Task: estimate the optB86b-vdW+SOC result for PuIr2Si2(100) [No. 129] (4.1 Å slab) (remark: not the ground state).
Answer: D(E) averaged from about 0.2 eV below to about 0.2 eV above EF 1.754 states/eV per atom, largest on-site spin moment 4.678 μB and largest magnitude of the atomic orbital moment μL 2.727 μB

Q: What does HSE give for a (100)-oriented slab of RhPd4Ni4 (approximately 8 Å thick, indexed in the ordered unit cell, with Co on the outermost Ni sites)?
A: The work function Φ is 4.50 eV.

Task: estimate the SevenNet-0+D3(BJ) (machine-learned potential) result for Cs2AsF5(100) [No. 107] (13.2 Å slab).
Answer: E_surf 0.27 J m-2

Task: estimate the HSE result for a (110)-oriented slab of MoIr (~10 Å thick ({100} of the parent cubic lattice)).
Answer: work function Φ 4.61 eV

Task: estimate the OFR2 result for a neutral Ir vacancy in Y2IrPdC [P4/mmm] (40-atom cell, from the pure elements) (remark: doubtful: it includes the strain energy of another functional's geometry).
Answer: defect formation enthalpy ΔHf 3.54 eV

Task: estimate the GGA-PBEsol result for a neutral Pd vacancy in SrCa8Pd6 [R-3] (30-atom cell, from the pure elements).
Answer: defect formation enthalpy ΔHf 1.47 eV

Task: estimate the BLYP result for Rh substituting for In in Ni3In [P63/mmc] (1 in 6) (remark: doubtful: it includes the strain energy of another functional's geometry).
Answer: ΔE_sub 0.30 eV

Task: estimate the PET-OMAD-S (machine-learned potential) result for V3MoN4 [P-6m2].
Answer: θD from the mean sound velocity 915.6 K

Task: estimate the r²SCAN result for BaIrP(001) [No. 64] (15.4 Å slab).
Answer: D(E) averaged from about 0.2 eV below to about 0.2 eV above EF 0.776 states/eV per atom

Q: What does r²SCAN give for NiCu5(100) [No. 12] (3.8 Å slab)?
A: The work function Φ is 4.51 eV.

Task: estimate the r²SCAN result for an As-for-S substitution in CdZn3S2Te2 [No. 115] (1/8 substitution).
Answer: ΔE_sub 2.07 eV

Task: estimate the r²SCAN result for Ti8In(001) [No. 139] (7.8 Å slab).
Answer: E_surf 1.83 J m-2

Q: What does HSE give for As substituting for Sn (next to 2 Si and 2 Sn) in Sn2GeSi11 [P1] (1 in 4) (remark: doubtful: it includes the strain energy of another functional's geometry)?
A: The ΔE_sub is -0.23 eV.

Q: What does r²SCAN+rVV10 give for a neutral missing Se atom (site 3 of 6) in ordered WSe1.5Te0.5 [No. 156] (pure-element reservoirs, 36-atom supercell)?
A: The defect formation enthalpy ΔHf is 3.56 eV.

Q: What does r²SCAN+rVV10+SOC give for the (010) surface of CaYCuTe3 [P21/m] (6.3 Å film)?
A: The E_vac − E_CBM is 3.81 eV.

Q: What does CAM-B3LYP give for Te4O9 [No. 148]?
A: The calculated widest gap in the density of states around EF is 6.472 eV and the calculated highest occupied to lowest unoccupied eigenvalue gap is 6.472 eV.